Simulation summary

orthorhombic TaNb$_{2}$N$_{3}$ (0 1 0) (space group Amm2, No. 38), 5.9 Å thick film
functional: r2SCAN meta-GGA
surface energy: 3.22 J m⁻²

WMoO6 (space group Amm2), sheet, 1 layer
functional: SCAN
remark: doubtful
valence band maximum below the vacuum level: 8.33 eV

monoclinic GaBAl$_{2}$As$_{2}$Sb$_{2}$ (space group Cm, No. 8)
functional: rVV10
remark: doubtful: it includes the strain energy of another functional's geometry
excess enthalpy over a mechanical mixture of Cm GaAlAsSb and Cm BAlAsSb: -27.33 meV atom⁻¹

trigonal CoGe$_{2}$ (10$\bar{1}$0) (space group P$\bar{3}$m1, No. 164), 10.5 Å thick film
functional: DFT (PBE)
workfunction: 4.35 eV

β-NaFeO2-type MgSiN$_{2}$ (0 1 0), 9.7 Å thick film
functional: HSE06 hybrid DFT
valence band maximum below the vacuum level: 6.36 eV

orthorhombic SiO$_{2}$ (0 1 0) (space group Pna2$_{1}$, No. 33), 7.1 Å thick film
functional: DFT (PBEsol)
valence band maximum below the vacuum level: 7.98 eV
measured: SiO2 (amorphous): ionisation energy 9.4 eV

wurtzite GaSb (10$\bar{1}$0) (space group P6$_{3}$mc, No. 186), 14.9 Å thick film
functional: DFT (PBEsol)
electron affinity: 4.07 eV
measured: GaSb (F-43m): electron affinity 4.08 eV

trigonal Al$_{3}$NPAs (11$\bar{2}$0) (space group P3m1, No. 156), 3.7 Å thick film
functional: DFT (PBEsol)
electron affinity: 3.89 eV